DFT results

PBEsol + Boltzmann transport with a constant mean free path run on hexagonal Mg3Pd in No. 185, DFT-r2SCAN optimised crystal structure (remark: not checked against measurements) finished: transverse Lorentz-force magnetoresistance Δρ/ρ (mean over three axes, B × MFP = 100 T nm) = 11 %, transverse Lorentz-force magnetoresistance Δρ/ρ (mean over three axes, B × MFP = 1000 T nm) = 170 %, longitudinal orbital magnetoresistance Δρ/ρ at Bℓ = 100 T nm, averaged over three axes = 5.6 %, longitudinal orbital magnetoresistance Δρ/ρ at Bℓ = 1000 T nm, averaged over three axes = 50 %
PBEsol + Boltzmann transport with a constant mean free path run on hexagonal PbTaSe2 in No. 187, DFT-r2SCAN optimised crystal structure (remark: not checked against measurements; the lattice has imaginary phonons at 295 K in one or more functionals) finished: transverse Lorentz-force magnetoresistance Δρ/ρ (mean over three axes, B × MFP = 100 T nm) = 0.56 %, transverse Lorentz-force magnetoresistance Δρ/ρ (mean over three axes, B × MFP = 1000 T nm) = 20 %, longitudinal orbital magnetoresistance Δρ/ρ at Bℓ = 100 T nm, averaged over three axes = 0.15 %, longitudinal orbital magnetoresistance Δρ/ρ at Bℓ = 1000 T nm, averaged over three axes = 2.0 %
r2SCAN with spin–orbit coupling + Boltzmann transport with a constant mean free path run on cubic HfRh3 in No. 221, DFT-r2SCAN optimised crystal structure (remark: not checked against measurements) finished: transverse Lorentz-force magnetoresistance Δρ/ρ (mean over three axes, B × MFP = 100 T nm) = 0.30 %, transverse Lorentz-force magnetoresistance Δρ/ρ (mean over three axes, B × MFP = 1000 T nm) = 17 %, longitudinal orbital magnetoresistance Δρ/ρ at Bℓ = 100 T nm, averaged over three axes = 0.089 %, longitudinal orbital magnetoresistance Δρ/ρ at Bℓ = 1000 T nm, averaged over three axes = 2.9 %
r2SCAN with spin–orbit coupling + Boltzmann transport with a constant mean free path run on trigonal Ba7Al13 in No. 164, DFT-r2SCAN optimised crystal structure (remark: not checked against measurements) finished: transverse Lorentz-force magnetoresistance Δρ/ρ (mean over three axes, B × MFP = 100 T nm) = 2.1 %, transverse Lorentz-force magnetoresistance Δρ/ρ (mean over three axes, B × MFP = 1000 T nm) = 80 %, longitudinal orbital magnetoresistance Δρ/ρ at Bℓ = 100 T nm, averaged over three axes = 0.55 %, longitudinal orbital magnetoresistance Δρ/ρ at Bℓ = 1000 T nm, averaged over three axes = 7.8 %
r2SCAN + Boltzmann transport with a constant mean free path run on purple plague (AuAl2) in No. 225, DFT-r2SCAN optimised crystal structure (remark: not checked against measurements) finished: transverse Lorentz-force magnetoresistance Δρ/ρ (mean over three axes, B × MFP = 100 T nm) = 0.73 %, transverse Lorentz-force magnetoresistance Δρ/ρ (mean over three axes, B × MFP = 1000 T nm) = 21 %, longitudinal orbital magnetoresistance Δρ/ρ at Bℓ = 100 T nm, averaged over three axes = 0.74 %, longitudinal orbital magnetoresistance Δρ/ρ at Bℓ = 1000 T nm, averaged over three axes = 17 %
PBEsol + Boltzmann transport with a constant mean free path run on hexagonal LaRu3B2 in No. 191, DFT-r2SCAN optimised crystal structure (remark: not checked against measurements) finished: transverse Lorentz-force magnetoresistance Δρ/ρ (mean over three axes, B × MFP = 100 T nm) = 1.7 %, transverse Lorentz-force magnetoresistance Δρ/ρ (mean over three axes, B × MFP = 1000 T nm) = 40 %, longitudinal orbital magnetoresistance Δρ/ρ at Bℓ = 100 T nm, averaged over three axes = 0.68 %, longitudinal orbital magnetoresistance Δρ/ρ at Bℓ = 1000 T nm, averaged over three axes = 12 %
r2SCAN with spin–orbit coupling + Boltzmann transport with a constant mean free path run on tetragonal Ta4N5 in No. 87, DFT-r2SCAN optimised crystal structure (remark: not checked against measurements) finished: transverse Lorentz-force magnetoresistance Δρ/ρ (mean over three axes, B × MFP = 100 T nm) = 0.70 %, transverse Lorentz-force magnetoresistance Δρ/ρ (mean over three axes, B × MFP = 1000 T nm) = 28 %, longitudinal orbital magnetoresistance Δρ/ρ at Bℓ = 100 T nm, averaged over three axes = 0.11 %, longitudinal orbital magnetoresistance Δρ/ρ at Bℓ = 1000 T nm, averaged over three axes = 4.0 %
r2SCAN with spin–orbit coupling + Boltzmann transport with a constant mean free path run on TaRhGe in Pnma, r2SCAN structure, axes b < a < c (remark: not checked against measurements) finished: transverse Lorentz-force magnetoresistance Δρ/ρ (mean over three axes, B × MFP = 100 T nm) = 3.5 %, transverse Lorentz-force magnetoresistance Δρ/ρ (mean over three axes, B × MFP = 1000 T nm) = 140 %, longitudinal orbital magnetoresistance Δρ/ρ at Bℓ = 100 T nm, averaged over three axes = 0.99 %, longitudinal orbital magnetoresistance Δρ/ρ at Bℓ = 1000 T nm, averaged over three axes = 19 %
r2SCAN + Boltzmann transport with a constant mean free path run on tetragonal Zr2Ni2Sn in No. 127, DFT-r2SCAN optimised crystal structure (remark: not checked against measurements) finished: transverse Lorentz-force magnetoresistance Δρ/ρ (mean over three axes, B × MFP = 100 T nm) = 1.0 %, transverse Lorentz-force magnetoresistance Δρ/ρ (mean over three axes, B × MFP = 1000 T nm) = 41 %, longitudinal orbital magnetoresistance Δρ/ρ at Bℓ = 100 T nm, averaged over three axes = 0.69 %, longitudinal orbital magnetoresistance Δρ/ρ at Bℓ = 1000 T nm, averaged over three axes = 21 %
PBEsol + Boltzmann transport with a constant mean free path run on B2 YIn in No. 221, DFT-r2SCAN optimised crystal structure (remark: not checked against measurements) finished: transverse Lorentz-force magnetoresistance Δρ/ρ (mean over three axes, B × MFP = 100 T nm) = 0.73 %, transverse Lorentz-force magnetoresistance Δρ/ρ (mean over three axes, B × MFP = 1000 T nm) = 49 %, longitudinal orbital magnetoresistance Δρ/ρ at Bℓ = 100 T nm, averaged over three axes = 0.14 %, longitudinal orbital magnetoresistance Δρ/ρ at Bℓ = 1000 T nm, averaged over three axes = 4.7 %
r2SCAN with spin–orbit coupling + Boltzmann transport with a constant mean free path run on orthorhombic Sc3RhC4 in No. 71, r2SCAN-optimized geometry with lattice parameters a < b < c (remark: not checked against measurements; the lattice has imaginary phonons at 295 K in one or more functionals) finished: transverse Lorentz-force magnetoresistance Δρ/ρ (mean over three axes, B × MFP = 100 T nm) = 0.62 %, transverse Lorentz-force magnetoresistance Δρ/ρ (mean over three axes, B × MFP = 1000 T nm) = 27 %, longitudinal orbital magnetoresistance Δρ/ρ at Bℓ = 100 T nm, averaged over three axes = 0.14 %, longitudinal orbital magnetoresistance Δρ/ρ at Bℓ = 1000 T nm, averaged over three axes = 4.1 %
HSE06 + Boltzmann transport with a constant mean free path run on C15 HfNi2 in No. 227, DFT-r2SCAN optimised crystal structure (remark: not checked against measurements) finished: transverse Lorentz-force magnetoresistance Δρ/ρ (mean over three axes, B × MFP = 100 T nm) = 1.6 %, transverse Lorentz-force magnetoresistance Δρ/ρ (mean over three axes, B × MFP = 1000 T nm) = 57 %, longitudinal orbital magnetoresistance Δρ/ρ at Bℓ = 100 T nm, averaged over three axes = 0.45 %, longitudinal orbital magnetoresistance Δρ/ρ at Bℓ = 1000 T nm, averaged over three axes = 5.9 %
r2SCAN + Boltzmann transport with a constant mean free path run on HgIn in R-3m, r2SCAN structure (remark: not checked against measurements) finished: transverse Lorentz-force magnetoresistance Δρ/ρ (mean over three axes, B × MFP = 100 T nm) = 1.1 %, transverse Lorentz-force magnetoresistance Δρ/ρ (mean over three axes, B × MFP = 1000 T nm) = 28 %, longitudinal orbital magnetoresistance Δρ/ρ at Bℓ = 100 T nm, averaged over three axes = 0.66 %, longitudinal orbital magnetoresistance Δρ/ρ at Bℓ = 1000 T nm, averaged over three axes = 21 %
LAK + Boltzmann transport with a constant mean free path run on Sc2Au2Sn in P4/mbm, r2SCAN structure (remark: not checked against measurements) finished: transverse Lorentz-force magnetoresistance Δρ/ρ (mean over three axes, B × MFP = 100 T nm) = 1.2 %, transverse Lorentz-force magnetoresistance Δρ/ρ (mean over three axes, B × MFP = 1000 T nm) = 41 %, longitudinal orbital magnetoresistance Δρ/ρ at Bℓ = 100 T nm, averaged over three axes = 0.67 %, longitudinal orbital magnetoresistance Δρ/ρ at Bℓ = 1000 T nm, averaged over three axes = 13 %
r2SCAN with spin–orbit coupling + Boltzmann transport with a constant mean free path run on tetragonal Pd5TlSe in No. 123, DFT-r2SCAN optimised crystal structure (remark: not checked against measurements) finished: transverse Lorentz-force magnetoresistance Δρ/ρ (mean over three axes, B × MFP = 100 T nm) = 1.1 %, transverse Lorentz-force magnetoresistance Δρ/ρ (mean over three axes, B × MFP = 1000 T nm) = 36 %, longitudinal orbital magnetoresistance Δρ/ρ at Bℓ = 100 T nm, averaged over three axes = 0.71 %, longitudinal orbital magnetoresistance Δρ/ρ at Bℓ = 1000 T nm, averaged over three axes = 18 %
PBEsol + Boltzmann transport with a constant mean free path run on monoclinic TaPt3 in No. 11, r2SCAN-optimized geometry with lattice parameters a < b < c (remark: not checked against measurements) finished: transverse Lorentz-force magnetoresistance Δρ/ρ (mean over three axes, B × MFP = 100 T nm) = 1.7 %, transverse Lorentz-force magnetoresistance Δρ/ρ (mean over three axes, B × MFP = 1000 T nm) = 48 %, longitudinal orbital magnetoresistance Δρ/ρ at Bℓ = 100 T nm, averaged over three axes = 0.81 %, longitudinal orbital magnetoresistance Δρ/ρ at Bℓ = 1000 T nm, averaged over three axes = 20 %
LAK + Boltzmann transport with a constant mean free path run on Nb2B3 in Cmcm, r2SCAN structure, axes c < a < b (remark: not checked against measurements) finished: transverse Lorentz-force magnetoresistance Δρ/ρ (mean over three axes, B × MFP = 100 T nm) = 2.1 %, transverse Lorentz-force magnetoresistance Δρ/ρ (mean over three axes, B × MFP = 1000 T nm) = 50 %, longitudinal orbital magnetoresistance Δρ/ρ at Bℓ = 100 T nm, averaged over three axes = 1.0 %, longitudinal orbital magnetoresistance Δρ/ρ at Bℓ = 1000 T nm, averaged over three axes = 19 %
PBEsol + Boltzmann transport with a constant mean free path run on D024 TiPd3, DFT-r2SCAN optimised crystal structure (remark: not checked against measurements) finished: transverse Lorentz-force magnetoresistance Δρ/ρ (mean over three axes, B × MFP = 100 T nm) = 0.86 %, transverse Lorentz-force magnetoresistance Δρ/ρ (mean over three axes, B × MFP = 1000 T nm) = 42 %, longitudinal orbital magnetoresistance Δρ/ρ at Bℓ = 100 T nm, averaged over three axes = 0.18 %, longitudinal orbital magnetoresistance Δρ/ρ at Bℓ = 1000 T nm, averaged over three axes = 6.4 %
PBEsol + Boltzmann transport with a constant mean free path run on β-PdBi, geometry optimized at the r²SCAN level, axis convention b < a < c (remark: not checked against measurements) finished: transverse Lorentz-force magnetoresistance Δρ/ρ (mean over three axes, B × MFP = 100 T nm) = 2.6 %, transverse Lorentz-force magnetoresistance Δρ/ρ (mean over three axes, B × MFP = 1000 T nm) = 54 %, longitudinal orbital magnetoresistance Δρ/ρ at Bℓ = 100 T nm, averaged over three axes = 1.1 %, longitudinal orbital magnetoresistance Δρ/ρ at Bℓ = 1000 T nm, averaged over three axes = 17 %
r2SCAN + Boltzmann transport with a constant mean free path run on Sr3Tl5 in Cmcm, r2SCAN structure, axes b < a < c (remark: not checked against measurements) finished: transverse Lorentz-force magnetoresistance Δρ/ρ (mean over three axes, B × MFP = 100 T nm) = 4.5 %, transverse Lorentz-force magnetoresistance Δρ/ρ (mean over three axes, B × MFP = 1000 T nm) = 83 %, longitudinal orbital magnetoresistance Δρ/ρ at Bℓ = 100 T nm, averaged over three axes = 2.5 %, longitudinal orbital magnetoresistance Δρ/ρ at Bℓ = 1000 T nm, averaged over three axes = 37 %
PBEsol + Boltzmann transport with a constant mean free path run on tetragonal SrCu2As2 in No. 139, DFT-r2SCAN optimised crystal structure (remark: not checked against measurements) finished: transverse Lorentz-force magnetoresistance Δρ/ρ (mean over three axes, B × MFP = 100 T nm) = 1.6 %, transverse Lorentz-force magnetoresistance Δρ/ρ (mean over three axes, B × MFP = 1000 T nm) = 39 %, longitudinal orbital magnetoresistance Δρ/ρ at Bℓ = 100 T nm, averaged over three axes = 0.56 %, longitudinal orbital magnetoresistance Δρ/ρ at Bℓ = 1000 T nm, averaged over three axes = 10 %
HSE06 + Boltzmann transport with a constant mean free path run on Ni2VGa in Fm-3m, r2SCAN structure (remark: not checked against measurements; the lattice has imaginary phonons at 295 K in one or more functionals) finished: transverse Lorentz-force magnetoresistance Δρ/ρ (mean over three axes, B × MFP = 100 T nm) = 0.52 %, transverse Lorentz-force magnetoresistance Δρ/ρ (mean over three axes, B × MFP = 1000 T nm) = 31 %, longitudinal orbital magnetoresistance Δρ/ρ at Bℓ = 100 T nm, averaged over three axes = 0.17 %, longitudinal orbital magnetoresistance Δρ/ρ at Bℓ = 1000 T nm, averaged over three axes = 3.1 %
r2SCAN with spin–orbit coupling + Boltzmann transport with a constant mean free path run on hexagonal MoAl5 in No. 182, DFT-r2SCAN optimised crystal structure (remark: not checked against measurements) finished: transverse Lorentz-force magnetoresistance Δρ/ρ (mean over three axes, B × MFP = 100 T nm) = 1.8 %, transverse Lorentz-force magnetoresistance Δρ/ρ (mean over three axes, B × MFP = 1000 T nm) = 40 %, longitudinal orbital magnetoresistance Δρ/ρ at Bℓ = 100 T nm, averaged over three axes = 0.17 %, longitudinal orbital magnetoresistance Δρ/ρ at Bℓ = 1000 T nm, averaged over three axes = 5.1 %
PBEsol + Boltzmann transport with a constant mean free path run on tetragonal Pd5HgP in No. 123, DFT-r2SCAN optimised crystal structure (remark: not checked against measurements) finished: transverse Lorentz-force magnetoresistance Δρ/ρ (mean over three axes, B × MFP = 100 T nm) = 1.4 %, transverse Lorentz-force magnetoresistance Δρ/ρ (mean over three axes, B × MFP = 1000 T nm) = 43 %, longitudinal orbital magnetoresistance Δρ/ρ at Bℓ = 100 T nm, averaged over three axes = 0.68 %, longitudinal orbital magnetoresistance Δρ/ρ at Bℓ = 1000 T nm, averaged over three axes = 18 %